[r2SCAN] SiC in P63mc, interstitial F at the Si core of the basal 30° Shockley partial, 4H polytype, Burgers vector 1/3⟨1-100⟩, line along ⟨11-20⟩, glide plane (0001), core structure: glide set, with its core atoms paired along the line, one defect per 12.3 Å of line (remark: this method missed its lab check in Si): binding energy to the dislocation (positive if they attract, Fermi level 0.44 eV above the valence band) = 3.62 eV, binding energy to the dislocation (positive if they attract, Fermi level 2.44 eV above the valence band) = 0.81 eV
[HSE06 on r2SCAN geometries] amorphous oxide of In and Ga in the atomic ratio 1:5, O atom (bonded to 1 In and 2 Ga at 1.84 to 2.15 Å), quenched sample no. 6, free of defects (remark: such values missed their lab check; a learned potential made the glass): quadrupole coupling C_Q of ¹⁷O = 5.93 MHz
[r2SCAN molecular dynamics] initially bare Mo(100), then modified (added S: 5.1 per nm²), recoil ejection of S from the surface, kick along the outward normal to the S atom, which has 5 S-Mo bonds to the surface and is outermost, 0.79 nm² cell at 0 K, one trajectory after a recoil of 7.471 eV: rise of the S (at 96.02 fs) = 3.53 Å
[PBEsol ΔSCF on r2SCAN+rVV10 geometries] bare (-111) surface of monoclinic ZrO2, C atom (in CH3Cl2Si; bonded to 3 H and Si) of reacted SiMeCl3 (split into CH3Cl2Si (on O and Zr) and Cl (on Zr)), areal coverage of 0.75 per square nanometer (remark: not checked against measurements; other products may be lower): core-level C 1s binding-energy shift (relative to C bonded to 3 H and Si in gaseous SiMeCl3) = -0.94 eV
[r2SCAN+rVV10] α-cristobalite SiO2(101) with a single-silanol density of 4.9 nm⁻², gain peak (mostly the O-H stretch of hydrogen-bonded OH bonded to Si) in the infrared difference spectrum (after less before, reacting groups only, field normal to the surface, 20 cm-1 line width) of the step Zr-O-H* + Hf(NMe2)4 → Zr-O-Hf(NMe2)3* + HNMe2 (earlier: ZrCl4 binds at O-H and loses Cl as HCl, then H2O replaces the grafted group's Cl with OH, releasing HCl (three times)), 1.6 nm² supercell (remark: such values missed their lab check in r2SCAN+rVV10; the product may have lower forms): harmonic wavenumber = 2192 cm-1
[PBEsol on r2SCAN geometries] Re on Ni's site in amorphous Ni50Ta50, mean over sites (remark: the same calculation in r2SCAN missed its lab check; a learned potential made the glass; only 2 sites gave a value; sites were chosen for an easy hop of the host's atom): activation energy of the vacancy hop relative to Ni's own (barrier difference less binding) = -0.26 eV
[r2SCAN with a full core hole] non-crystalline In–Ga–Zn oxide with [In]:[Ga]:[Zn] = 3:1:2, O atom (neighbours Zn at 1.95 Å (which has 4 O), Ga at 1.96 Å (5 O), Zn at 1.97 Å (4 O), Zn at 2.07 Å (4 O)), pristine, quenched model 7, 1 eV broadening, energies calibrated against the measured ZnO peak (remark: not checked against measurements; a learned potential made the glass): peak cross-section of the O K-edge absorption (1st of 4 peaks) = 1.29 Mb, peak cross-section of the O K-edge absorption (2nd of 4 peaks) = 0.77 Mb, peak cross-section of the O K-edge absorption (3rd of 4 peaks) = 0.50 Mb, peak cross-section of the O K-edge absorption (4th of 4 peaks) = 0.43 Mb
[r2SCAN-D4//ωB97X-D3(BJ)] Ta(CH2)(CH3)2Cl2 + HBr abstraction channel of the gas-phase Br + Ta(CH3)3Cl2 reaction (remark: the same calculation in ωB97M-V missed its lab check on transition metals' reaction enthalpies): reaction enthalpy at 298 K = 22.2 kJ/mol
[r2SCAN with HSE06 band edges] InAl3P4 in P-43m, Sb_Al, ordered phase of the alloy (remark: the host's gap may be too narrow): transition level above valence band (+2/+1) = 1.07 eV, transition level below conduction band (+2/+1) = 1.33 eV, transition level above valence band (+1/0) = 1.55 eV, transition level below conduction band (+1/0) = 0.85 eV
[optB88-vdW//rev-vdW-DF2] elementary step CH3CH(CH3)OH* → CH3C(CH3)OH* + H* on PF3-covered Rh(111) with 3.0 preadsorbed PF3 per nm², 1.01 nm² surface supercell (remark: the same calculation in rev-vdW-DF2 missed its lab check on clean surfaces' barriers; any barrier to entering the layer is left out): energy of the transition state relative to the gas-phase reactant = -0.24 eV
[rev-vdW-DF2] reaction Si2H6* → 2 SiH3* on Co/Si-terminated CoSi(100) precovered with 2.6 acac per nm², 1.56 nm² cell, acac: acetylacetonate (remark: not checked against measurements; the surface itself rearranges; the layer rearranges into a higher form than its reference, and a lower one may exist; it may split as it lands): reaction energy (each species adsorbed separately) = -0.21 eV
[r2SCAN] amorphous oxide of In and Zn in the atomic ratio 2:1, O atom (bonded to 4 In; 3.55 Å from the defect) at two interstitial H from a split H2 (charge 0; as one H on metal and a hydroxyl; the metals nearest to either H are Zn at 1.6 Å, Zn at 2.4 Å, In at 2.5 Å, Zn at 2.6 Å and In at 2.7 Å) (remark: such values missed their lab check; a learned potential made the glass): quadrupole coupling C_Q of ¹⁷O = 3.34 MHz, field-gradient asymmetry η = 0.58
[r2SCAN-D4//ωB97X-D3(BJ)] gas-phase dissociative ionization e⁻ + SeMe(tBu) → SeMe + tBu⁺ + 2 e⁻ (remark: not checked against measurements): thermochemical threshold energy at 0 K = 8.99 eV
[RPBE] CeO2 in Fm-3m, fluorite structure, uniaxial tension along [100], all other stress components relaxed (remark: past the first instability in r2SCAN): true tensile stress (at 22.5% tensile strain) = 48.4 GPa, true tensile stress (at 25% tensile strain) = 51.8 GPa, true tensile stress (at 27.5% tensile strain) = 54.8 GPa, true tensile stress (at 30% tensile strain) = 57.3 GPa, true tensile stress (at 32.5% tensile strain) = 59.4 GPa, true tensile stress (at 35% tensile strain) = 60.9 GPa
[rev-vdW-DF2] TS for N hopping inward at Ni(111) in its ferromagnetic state, between the most stable absorbed states of N at depths ≤ 2.15 Å and 2.15–4.3 Å, at 2.1 atoms/nm²: largest displacement of a host atom = 0.26 Å, strain energy of the host lattice = 1.15 eV
[r2SCAN] amorphous oxide of Ga and Zn in the atomic ratio 5:1, Ga atom (bonded to 4 O at 1.83 to 1.87 Å) (the lower in coupling of 2 such), quenched sample no. 8, free of defects (remark: such values missed their lab check; a learned potential made the glass): quadrupole coupling C_Q of ⁷¹Ga = -8.6 MHz, field-gradient asymmetry η = 0.41
[r2SCAN] AlN, Y_Al-B_Al complex, charge -1, Cs symmetry, local vibrational mode: the 3rd highest of 3, mostly of atoms other than the defect's B, in a phonon gap (remark: its lab check passed, but had no case like this): harmonic wavenumber = 604 cm-1, harmonic wavenumber (¹⁰B in place of ¹¹B at the defect's B) = 605 cm-1
[DD-RSH-CAM] MgZn7Se8 in F-43m, Pb_Zn, alloy with ordered site occupancy, 4b crystallographic site with 4 adjacent selenium atoms, 2.47 Å away on average (remark: a further charge may be stable): highest stable charge = 2 e, lowest stable charge = 0.00 e
[HSE06] theta-Al2O3 in C2/m, F on O's site next to F on O's site, charge -1, spin 1/2, on the O site with 3 Al at a mean 1.83 Å and the O site with 3 Al at a mean 1.79 Å, about C1 symmetry, nucleus: Al with 2 O at 1.83 to 1.87 Å, 1 F at 1.98 Å and 1 Al at 2.46 Å, with the most spin (remark: the isotropic part lacks core polarization): isotropic ²⁷Al hyperfine coupling a = 30.8 MHz, axial ²⁷Al hyperfine coupling b (A∥ = a + 2b) = 32.6 MHz
[r2SCAN] GaSb in F-43m, interstitial O at the Ga core of the 90° Shockley partial, Burgers vector 1/6⟨112⟩, line along ⟨110⟩, glide plane (111), core structure: glide set, with the double-period reconstruction, one defect per 17.3 Å of line: distance from O to its nearest atom (in the bulk, charge 0) = 1.81 Å, Löwdin charge of O (in the bulk, charge 0) = -0.79 e, relaxation volume (in the bulk, charge 0) = 14.4 Å³
[r2SCAN+rVV10] a 3-atom Mn cluster on Al(111), lowest form found, unreacted with the surface (remark: this method missed its lab check; rests on an intact structure that is metastable against reacting with the surface): energy to detach one atom as an isolated adatom = 0.84 eV
[r2SCAN] polar orthorhombic (Pca21) Hf0.5Zr0.5O2 with La on 9.38% of the cation sites and V on 9.38% of the cation sites, zero stress, single Hf13Zr13La3V3O64 SQS, single domain, axis 1 ∥ long axis, axis 3 ∥ P (fluorite reference) (remark: not checked against measurements; the polar phase is strongly distorted; functionals disagree widely): piezoelectric constant e33 = -3.02 C/m²
[r2SCAN on HSE06 geometries] cubic BN, H_i-O_N complex, charge +1, spin 1/2, about C3v symmetry, nucleus: H with 1 O at 1.14 Å and 1 B at 1.22 Å, part of the defect and with the most spin (remark: this charge is never the stable one): isotropic ¹H hyperfine coupling a = 439 MHz, axial ¹H hyperfine coupling b (A∥ = a + 2b) = 54.1 MHz, net spin on the atom (in its Voronoi cell) = 0.281 electrons
[HSE06] As dangling bond (backed by one Al, one Ga and one In) with added Cl near the interface of Al2O3 on As-terminated In0.5Ga0.5As(001), interface 1 (Al2O3 on the upper As-terminated In0.5Ga0.5As(001) face), 1.1 Å into the In0.5Ga0.5As (remark: one site in one model; the passivant doesn't stay bonded at the defect; the defect moves or rebonds away from this site): net spin moment (charge state 0) = 0.00 μB, length of the Cl atom's shortest bond, to Al (charge state 0) = 2.298 Å, intrinsic atomic orbital (IAO) charge of the Cl atom (charge state 0) = -0.30 e